We ran r²SCAN+rVV10 on TiS (P63/mmc) and found that its plasma frequency along a is 3.38 eV, its plasma frequency along b is 3.38 eV, its plasma frequency along c is 3.11 eV and its highest plasma frequency of any direction is 3.38 eV.
We ran r²SCAN+rVV10 on NaPb4S5 (Immm, no. 71) and found that its plasma frequency along a is 2.02 eV, its plasma frequency along b is 3.41 eV, its plasma frequency along c is 1.58 eV and its highest plasma frequency of any direction is 3.41 eV.
We ran r²SCAN+rVV10 on ordered Mg0.5Cd0.5 (Pm-3m, no. 221) and found that its plasma frequency along a is 8.50 eV, its plasma frequency along b is 8.50 eV, its plasma frequency along c is 8.50 eV and its highest plasma frequency of any direction is 8.50 eV.
We ran r²SCAN on Ba8Ta7O24 (P3m1, no. 156) and found that its plasma frequency along a is 1.37 eV, its plasma frequency along b is 1.37 eV and its plasma frequency along c is 0.04 eV.
When Sc4Ru3Ga (R-3m, no. 166) is calculated with r²SCAN+rVV10, the plasma frequency along a is 3.94 eV, the plasma frequency along b is 3.94 eV, the plasma frequency along c is 3.79 eV and the highest plasma frequency of any direction is 3.94 eV.
When LiMgIn (P6_3/mmc, no. 194) is calculated with r²SCAN+rVV10, the plasma frequency along a is 4.77 eV, the plasma frequency along b is 4.75 eV, the plasma frequency along c is 6.22 eV and the highest plasma frequency of any direction is 6.22 eV.
When TaNbSe3 (P2_1/m, no. 11) is calculated with r²SCAN+rVV10, the plasma frequency along a is 1.67 eV, the plasma frequency along b is 2.51 eV, the plasma frequency along c is 1.48 eV and the highest plasma frequency of any direction is 2.51 eV.
We ran r²SCAN+rVV10 on Ta5Ga2As (I4/mcm) and found that its plasma frequency along a is 2.70 eV, its plasma frequency along b is 2.70 eV, its plasma frequency along c is 2.54 eV and its highest plasma frequency of any direction is 2.70 eV.
When KTaSe3 (P6_3mc, no. 186) is calculated with r²SCAN+rVV10, the plasma frequency along a is 0.89 eV, the plasma frequency along b is 0.89 eV, the plasma frequency along c is 0.72 eV and the highest plasma frequency of any direction is 0.89 eV.
When Nb3B2 (P-3m1, no. 164) is calculated with r²SCAN+rVV10, the plasma frequency along a is 4.26 eV, the plasma frequency along b is 4.26 eV, the plasma frequency along c is 3.21 eV and the highest plasma frequency of any direction is 4.26 eV.
We ran r²SCAN+rVV10 on HfSn2 (P6/mmm, no. 191) and found that its plasma frequency along a is 6.22 eV, its plasma frequency along b is 6.22 eV, its plasma frequency along c is 7.14 eV and its highest plasma frequency of any direction is 7.14 eV.
We ran r²SCAN+rVV10 on Pt2S3 (R-3m, no. 166) and found that its plasma frequency along a is 3.32 eV, its plasma frequency along b is 3.32 eV, its plasma frequency along c is 0.64 eV and its highest plasma frequency of any direction is 3.32 eV.